Calculated properties

Ge7C in Cm
functional: GFN1-xTB (tight binding)
V/N: 21.2 Å^3/atom